Calculated properties

Q: What does PBE0-D3(BJ) give for the gas-phase reaction Y(OEt)3 → Y(OEt)2 + OEt?
A: The R(Y-O_LG) in the reactant, LG = leaving group is 2.026 Å, the overall Wiberg-Mayer bond order between the leaving ligand and the rest of the complex is 0.88, the relaxed force constant (1/compliance constant) of the scissile bond is 291 N/m, the Bader charge of the leaving ligand in the reactant is -0.75 e and the electronic dissociation energy to frozen fragments is 454 kJ mol⁻¹.

Q: What does PBE0-D3(BJ) give for the gas-phase reaction Y(OH)3 → Y(OH)2 + OH?
A: The R(Y-O_LG) in the reactant, LG = leaving group is 2.023 Å, the overall Wiberg-Mayer bond order between the leaving ligand and the rest of the complex is 0.91, the relaxed force constant (1/compliance constant) of the scissile bond is 301 N/m, the Bader charge of the leaving ligand in the reactant is -0.76 e and the electronic dissociation energy to frozen fragments is 510 kJ mol⁻¹.